According to PBE+U, orthorhombic Lu₂Ni₂O₅ [Pbam] has a cell length a of 6.016 angstrom, a lattice parameter b of 8.736 angstrom and a c lattice constant of 3.816 angstrom.

According to PET-OMat-S (machine-learned potential), rhombohedral Li₄CaMgSi₂ [R3m] (biaxially strained by +1% in the (0001) plane) has a mean atomic volume of 19.1 Å3/atom.

According to vdW-DF-cx, cubic perovskite lead metagermanate (uniaxial [001] strain of -2%) has an energy difference ΔE with respect to the unstrained lattice of 3.164 meV atom⁻¹ and a uniaxial stress σ (positive in tension) of -4.352 GPa.

At the PBEsol+D3(BJ) level, a two-dimensional (2D) nanosheet of Hg₃Pb₂SiCl₁₈ shows a computed lowest direct bandgap of 1.117 eV.